First-principles data

PbPd(IO3)4 [P1]
functional: DFT-r2SCAN
K_0: 26 GPa

orthorhombic Cs3 S4 V1 [Pnma, no. 62]
functional: r2SCAN+rVV10
average QTAIM charge of Cs: 0.81 e
average QTAIM charge of V: 1.62 e
average QTAIM charge of S: -1.01 e